According to derived from r2SCAN, and from the RPA on the lowest face (on RPBE's orbitals, with r2SCAN's relaxation), trigonal CuScHf₂N₄ [P3̄m1] has a Griffith fracture toughness KIc from the RPA surface energy of 0.73 MPa √m.

At the derived from r2SCAN, and from the RPA on the lowest face (on RPBE's orbitals, with r2SCAN's relaxation) level, IrBe4Al [F-43m] shows a Griffith fracture toughness KIc from the RPA surface energy of 1.39 MPa √m.

According to derived from r2SCAN, and from the RPA on the lowest face (on RPBE's orbitals, with r2SCAN's relaxation), orthorhombic aluminum antimonate [Cmmm] has a Griffith fracture toughness KIc from the RPA surface energy of 0.74 MPa √m.

At the derived from r2SCAN+rVV10, and from the RPA on the lowest face (on RPBE's orbitals, with r2SCAN+rVV10's relaxation) level, B1 calcium oxide shows a Griffith fracture toughness KIc from the RPA surface energy of 0.59 MPa √m.